First-principles data

| Formula | System | Theory | Remark | E_vac(modified) − E_vac(unmodified), each relative to the potential deep in the slab [eV] |
|---|---|---|---|---|
| Si(110) with one H on every top Si atom after H→F exchange of 9.6 per nm² | 1.25 nm² surface cell | RPBE//r2SCAN+rVV10 | r2SCAN+rVV10 missed its lab check on level shifts | 1.62 |
| rearranged, initially bare monoclinic HfO2(001) surface in which 5.7 O atoms per nm² have each been replaced by 2 F | 1.05 nm² surface cell | HSE06//r2SCAN+rVV10 | - | 0.75 |